At the r²SCAN level, a Zn atom (bonded to 5 O at 1.96 to 2.38 Å) in amorphous InGaZnO4 (defect-free, quenched sample 6) (remark: such values missed their lab check; a learned potential made the glass) shows a quadrupole coupling C_Q of ⁶⁷Zn of -18.5 MHz and a field-gradient asymmetry η of 0.87.